Calculated properties

formula  symmetry  system  functional  chemical isomer shift of tin relative to SnO2 or CaSnO3 [mm/s]  ΔEQ(Sn) [mm/s]  EFG Vzz (Sn) [×10²¹ V/m²]  EFG asymmetry (Sn)
Ba2Rh6SnAs  R-3  119Sn Mössbauer spectrum  r2SCAN meta-GGA  1.62  1.52  -18.3  0.00
YAuSnTe3  Pnma  119Sn Mössbauer spectrum  r²SCAN+rVV10  3.63  0.41  -4.49  0.81
HgSn2I4  R-3m  119Sn Mössbauer spectrum  r²SCAN+rVV10  4.04  -0.05  0.63  0.00
TiSnO4  I-4m2  119Sn Mössbauer spectrum  r2SCAN meta-GGA  0.05  -0.47  5.69  0.00
Li2SnSe3  Cc  119Sn Mössbauer spectrum  r²SCAN+rVV10  1.56  1.15  -13.0  0.63
YVSn  P4/nmm  119Sn Mössbauer spectrum  r2SCAN meta-GGA  1.70  -0.22  2.60  0.00
CaFe2SnO6  R3  119Sn Mössbauer spectrum  r2SCAN meta-GGA  0.26  -0.28  3.32  0.00
Cs2AgSnCl6  I4/mmm  119Sn Mössbauer spectrum  r²SCAN+rVV10  2.89  -0.01  0.09  0.00
PdGa2Sn  P21/m  119Sn Mössbauer spectrum  r2SCAN meta-GGA  2.37  0.87  -10.1  0.48
RuSnSb6  C2/m  119Sn Mössbauer spectrum  r²SCAN+rVV10  2.11  0.32  -3.38  0.97
K4SnSe4  Pnma  119Sn Mössbauer spectrum  r²SCAN+rVV10  1.46  0.43  -5.07  0.37
InSnVBr6  P312  119Sn Mössbauer spectrum  r²SCAN+rVV10  3.48  -0.16  1.94  0.01
SrPd4Sn12  Im-3  119Sn Mössbauer spectrum  r2SCAN meta-GGA  2.26  -0.81  9.31  0.57
Sr2Ag2Sn  P4/mbm  119Sn Mössbauer spectrum  r2SCAN meta-GGA  2.11  -0.27  3.30  0.00
Ca4SnSb  P4/mmm  119Sn Mössbauer spectrum  r2SCAN meta-GGA  1.74  -0.14  1.72  0.00
Mg5In4Sn  P4/mmm  119Sn Mössbauer spectrum  r2SCAN meta-GGA  2.43  0.82  -9.86  0.00